First-principles data

Mg2Ga2S5 (space group #164), 2D slab, 2 layers by HISS → calculated band gap 3.01 eV
Mg2MnCl6, neutral Mg_Cl center (next to 2 Mg and 1 Mn) in a sheet, 27-atom cell by HSE06 (remark: doubtful) → EA 3.11 eV
Au4InBiSb2 (space group #139), Ag_Bi center, 1 in 4 by r2SCAN → density of electronic states g(E) within roughly 0.4 eV on either side of the Fermi level 0.458 states/eV per atom
Fe3Si (space group #225), Mo_Fe center (next to 8 Fe), 1 in 24 by r2SCAN → substitution energy E_sub 0.98 eV
IrSnTe4 (space group #12) by PBEsol → density of electronic states g(E) within roughly 0.2 eV on either side of the Fermi level 0.403 states/eV per atom
In8Al8S15I (space group #8) by optB86b-vdW → density of electronic states g(E) within roughly 0.4 eV on either side of the Fermi level 0.057 states/eV per atom
Ti2Nb2CN3 (space group #99), S_N center (site 3 of 3), 1 in 12 by r2SCAN → density of electronic states g(E) within roughly 0.4 eV on either side of the Fermi level 0.413 states/eV per atom
HfTeSCl2 (space group Cm) by r²SCAN+D3(BJ) → formation energy per atom -1.48 eV atom⁻¹
Ag2GaSnSe4 (space group #82), neutral Ga_Sn center, 40-atom cell, from the pure elements by r2SCAN → E_f -1.24 eV
MgSc2In (space group #63), neutral V_Mg center, 32-atom cell by PBEsol → density of electronic states g(E) within roughly 0.4 eV on either side of the Fermi level 0.869 states/eV per atom
La4PdPSe2 (space group #10) by HSE06 → calculated band gap 0.00 eV
LuAg4 (space group #12) by r2SCAN → lattice parameter a 9.468 Å, unit-cell parameter b 4.151 Å, c-axis length 6.695 Å
Ti3Pt (space group Pm-3n), Ca substituting for Pt, 1 in 8 by r2SCAN → density of electronic states g(E) within roughly 0.4 eV on either side of the Fermi level 1.117 states/eV per atom
InGa3P3As (space group #8), neutral V_P center (site 1 of 4), 32-atom cell, from the pure elements by LDA (remark: doubtful: it includes the strain energy of another functional's geometry) → E_f 3.71 eV
Ge4SeTe3 (space group #8), P_Se center, 1 in 4 by N12 → substitution energy E_sub 0.87 eV
YSc5N6 (space group #123), neutral V_Sc center (site 2 of 3), 48-atom cell by r2SCAN → average outward movement of the atoms coordinating the defect site 0.133 Å, maximum host-atom displacement Δr_max 0.137 Å
GaAl4AsSb4 (space group R3m), (11-20) surface, 4.3 Å film by vdW-DF-cx → calculated band gap 1.51 eV
AgScO2 (space group #12) by BEEF-vdW → strong-absorption edge at α = 10 × 10⁴ cm⁻¹ 3.129 eV, reflectance at 589 nm 19.86 %, refractive index at 589 nm 2.608, k at 589 nm 0.000, refractive index at 193 nm 1.699, k at 193 nm 1.082
Ti6Rh7Al16 (space group #225), neutral Al_Rh center (site 1 of 2), 29-atom cell, from the pure elements by r2SCAN → E_f 3.04 eV
BiSb5Se6Te3 (space group P1) by HSE06+D3(BJ) → calculated largest gap near EF 0.799 eV, calculated HOMO-LUMO energy gap ΔEHL 0.799 eV
SrAg5Se4 (space group Immm) by r2SCAN → density of electronic states g(E) within roughly 0.2 eV on either side of the Fermi level 0.462 states/eV per atom
black orthorhombic CsPbI3(010) surface, 9.5 Å film by SevenNet-0 (machine-learned potential) → surface energy per unit area 0.09 J m-2
Pd5S (space group #2) by LDA → mean atomic volume 14.1 Å3/atom
CaMgAg2Au3 (space group #5) by HSE12s → calculated band gap 0.00 eV